Tl2MnF5·H2O [Cmcm, orthorhombic] was studied in r²SCAN+U+rVV10, where its distance between the nearest oxygen and hydrogen atoms equals 0.98 Å, its distance between the nearest hydrogen and fluorine atoms equals 1.73 Å, its distance between the nearest manganese and fluorine atoms equals 1.86 Å and its distance between the nearest thallium and oxygen atoms equals 2.76 Å.

Within r2SCAN, Lu3BiO3 [C2/m] (at 300 K) is found to have an ω at 50% κph accumulation of 49 cm⁻¹ and an ω at 90% κph accumulation of 173 cm⁻¹.